* InGaZnO4 (amorphous, quench rate = 270 K/ps), O atom (bonded to 1 In and 3 Zn; 2.90 Å from the defect) at interstitial H (charge -1; as H on metal; nearest metals Zn at 1.7 Å, In at 1.9 Å, Zn at 2.6 Å, Ga at 2.8 Å and Ga at 3.0 Å): DFT (r2SCAN) (remark: not checked against measurements; a learned potential made the glass; usually not the lowest form at this charge; without the cell's charged background, about 0.2 eV higher per unit of positive charge; with the core hole its sign may differ) O 1s binding energy shift without final-state effects, relative to the O average in the defect-free film -0.47 eV, O 1s BE shift (initial state only, same atom, defective minus pristine) -0.42 eV